Computed values

Formula, Symmetry, Case, experiment, Functional, Remark, Result
trigonal Eu2ZnH6, P-3m1, -, -, PBEsol, -, density 6.838 g/cm³; mean distance to the nearest neighbour 1.963 Å; lattice constant a 5.090 Å; lattice constant c 4.063 Å; mean distance from the Zn site to its 6 nearest neighbours 1.829 Å
tetragonal Ru2VO6, P4_2/mnm, -, -, r²SCAN, -, density 6.351 g/cm³; mean distance to the nearest neighbour 1.903 Å; lattice constant a 4.595 Å; lattice constant c 8.645 Å; mean distance from the Ru site to its 6 nearest neighbours 1.974 Å
MoCoSi, F-43m, -, -, r²SCAN, -, density 7.240 g/cm³; mean distance to the nearest neighbour 2.389 Å; lattice constant a 5.516 Å; shortest distance from Mo to another atom 2.389 Å
monoclinic AuCu2GaS4, C2, -, -, r²SCAN, -, density 5.681 g/cm³; mean distance to the nearest neighbour 2.291 Å
half-Heusler LiInGe, F-43m, -, a = 6.304 Å (MgAgAs type), PBEsol, -, density 5.190 g/cm³; mean distance to the nearest neighbour 2.723 Å; lattice constant a 6.289 Å; mean distance from the Ge site to its 8 nearest neighbours 2.723 Å
tetragonal V4CrSe4, I4/m, -, -, r²SCAN, -, density 6.186 g/cm³; mean distance to the nearest neighbour 2.476 Å; lattice constant a 8.984 Å; lattice constant c 3.803 Å; mean distance from the Se site to its 6 nearest neighbours 2.596 Å
orthorhombic Pt2NiZn, Pmmm, spins antiparallel between neighbouring (010) planes, -, r²SCAN, -, density 15.55 g/cm³; mean distance to the nearest neighbour 2.645 Å
hexagonal Lu3O, P6_322, -, -, PBEsol, -, density 11.08 g/cm³; mean distance to the nearest neighbour 2.351 Å; lattice constant a 5.898 Å; lattice constant c 5.383 Å; mean distance from the Lu site to its 2 nearest neighbours 2.351 Å
rhombohedral Li3NbS3Se, R3m, -, -, HSE06, -, density 2.085 g/cm³; mean distance to the nearest neighbour 2.367 Å; lattice constant a 8.781 Å; lattice constant c 10.33 Å; mean distance from the Li site to its 6 nearest neighbours 2.727 Å
cubic NbSe2, Pa-3, -, "NbSe2 (hexagonal, high-temperature form): density = 6.46 g/cm³", r2SCAN+D3(BJ), -, density 6.470 g/cm³; mean distance to the nearest neighbour 2.610 Å; lattice constant a 6.362 Å; shortest distance from Nb to another atom 2.610 Å
hexagonal ZrN, P-62m, -, "ZrN (rocksalt, Fm-3m): density = 7.3 g/cm³ (X-ray density)", r²SCAN, -, density 6.620 g/cm³; mean distance to the nearest neighbour 2.219 Å; lattice constant a 5.477 Å; lattice constant c 3.048 Å; mean distance from the N site to its 5 nearest neighbours 2.249 Å
tetragonal Pu2Au2In, P4/mbm, -, -, PBEsol, not the ground state, density 14.08 g/cm³; mean distance to the nearest neighbour 2.907 Å; lattice constant a 7.724 Å; lattice constant c 3.941 Å; mean distance from the Au site to its 9 nearest neighbours 3.002 Å
trigonal Mg2SnTe3, P-3m1, -, -, r²SCAN, -, density 5.340 g/cm³; mean distance to the nearest neighbour 3.023 Å; lattice constant a 4.313 Å; lattice constant c 10.62 Å; mean distance from the Mg site to its 6 nearest neighbours 3.001 Å
tetragonal Pb2SnTiO6, P4mm, -, -, r²SCAN, -, density 8.465 g/cm³; mean distance to the nearest neighbour 2.057 Å; lattice constant a 5.643 Å; lattice constant c 4.171 Å; shortest distance from Pb to another atom 2.550 Å
A15 Nb3Si, Pm-3n, -2.25% biaxial strain in the (001) plane, unstrained Nb3Si (hexagonal): density = 7.8 g/cm³, r²SCAN, -, density 7.892 g/cm³; mean distance to the nearest neighbour 2.560 Å; shortest distance from Nb to its first shell of neighbours 2.420 Å; longest distance from Nb to its first shell of neighbours 3.170 Å; strain normal to the (001) plane 2.156 %
tetragonal BaSr2MgP2O, I4mm, -, -, HSE06, -, density 3.856 g/cm³; mean distance to the nearest neighbour 2.479 Å; lattice constant a 4.867 Å; lattice constant c 15.08 Å; mean distance from the P site to its first shell of neighbours 3.357 Å
trigonal SnP4S7, P-3m1, -, -, r2SCAN+rVV10, -, density 3.514 g/cm³; mean distance to the nearest neighbour 2.446 Å; lattice constant a 3.364 Å; lattice constant c 22.51 Å; mean distance from the P site to its 6 nearest neighbours 2.408 Å
CaAlCl5, C2/c, -, -, r²SCAN, -, density 2.320 g/cm³; mean distance to the nearest neighbour 2.364 Å; lattice constant a 10.82 Å; lattice constant b 7.666 Å; lattice constant c 9.283 Å; β of the conventional cell 114.7 °
triclinic ordered Mg2Hf0.5Ti0.5O4, P-1, -, -, r²SCAN, -, density 4.423 g/cm³; mean distance to the nearest neighbour 1.958 Å; lattice constant a 5.697 Å; lattice constant b 5.985 Å; lattice constant c 5.990 Å; mean distance from the Hf site to its 6 nearest neighbours 2.085 Å
orthorhombic W2Ru5Ni, Amm2, -, -, r²SCAN, -, density 14.14 g/cm³; mean distance to the nearest neighbour 2.650 Å; lattice constant a 4.300 Å; lattice constant b 5.441 Å; lattice constant c 9.355 Å; mean distance from the Ni site to its 12 nearest neighbours 2.674 Å
triclinic C22H25Br2NO2S2Sn, P-1, -, -, rVV10, -, density 1.808 g/cm³; mean distance to the nearest neighbour 1.223 Å; lattice constant a 9.117 Å; lattice constant b 9.172 Å; lattice constant c 15.99 Å; mean distance from the Sn site to its 4 nearest neighbours 2.165 Å
monoclinic CdTiP2O8, C2/m, -, -, r²SCAN, -, density 4.009 g/cm³; mean distance to the nearest neighbour 1.612 Å; lattice constant a 8.037 Å; lattice constant b 5.262 Å; lattice constant c 6.863 Å; β of the conventional cell 91.69 °
monoclinic CdPb4Te2Se3, Cm, -, -, HSE06, -, density 7.692 g/cm³; mean distance to the nearest neighbour 2.891 Å; lattice constant a 13.77 Å; lattice constant b 6.242 Å; lattice constant c 9.831 Å; β of the conventional cell 132.9 °
hexagonal K2NaP, P6_3/mmc, -, -, PBEsol, -, density 1.856 g/cm³; mean distance to the nearest neighbour 3.174 Å; lattice constant a 5.176 Å; lattice constant c 10.19 Å; mean distance from the K site to its 11 nearest neighbours 3.428 Å
tetragonal W2CoNiAl4, P4/mmm, -, -, r²SCAN, -, density 9.199 g/cm³; mean distance to the nearest neighbour 2.527 Å; lattice constant a 3.830 Å; lattice constant c 7.300 Å; mean distance from the W site to its 8 nearest neighbours 2.773 Å
Si, Ia-3, +1.2% uniaxial strain along [001], "Si (Si-III (gamma), cubic, Ia-3): density = 2.559 g/cm³ (metastable, after pressure release)", r²SCAN, -, density 2.520 g/cm³; mean distance to the nearest neighbour 2.321 Å; shortest distance from Si to its first shell of neighbours 2.321 Å; longest distance from Si to its first shell of neighbours 2.408 Å; mean transverse strain -0.201 %
cubic Ti4Nb4Ta4CoCu3, P-43m, -, -, r²SCAN, -, density 9.957 g/cm³; mean distance to the nearest neighbour 2.733 Å; lattice constant a 6.351 Å; mean distance from the Ta site to its 8 nearest neighbours 2.750 Å
rhombohedral Ag2HfSO6, R3, -, -, HSE06, -, density 6.972 g/cm³; mean distance to the nearest neighbour 1.848 Å; lattice constant a 5.125 Å; lattice constant c 16.41 Å; mean distance from the S site to its 6 nearest neighbours 1.671 Å
monoclinic La6AsP4Bi, C2/m, -, -, r²SCAN, -, density 5.801 g/cm³; mean distance to the nearest neighbour 3.015 Å; lattice constant a 7.586 Å; lattice constant b 13.13 Å; lattice constant c 7.577 Å; β of the conventional cell 109.7 °
tetragonal HfZrSiO6, I4mm, -, -, r²SCAN, -, density 7.324 g/cm³; mean distance to the nearest neighbour 2.107 Å; lattice constant a 3.468 Å; lattice constant c 14.85 Å; mean distance from the Si site to its 8 nearest neighbours 2.072 Å
cubic Ir7Pb, Fm-3m, -, -, r²SCAN, -, density 21.21 g/cm³; mean distance to the nearest neighbour 2.780 Å; lattice constant a 7.864 Å; mean distance from the Pb site to its 12 nearest neighbours 2.780 Å
monoclinic RaSr4O5, C2/m, -, -, r²SCAN, -, density 5.894 g/cm³; mean distance to the nearest neighbour 2.547 Å; lattice constant a 12.41 Å; lattice constant b 3.725 Å; lattice constant c 9.199 Å; β of the conventional cell 119.6 °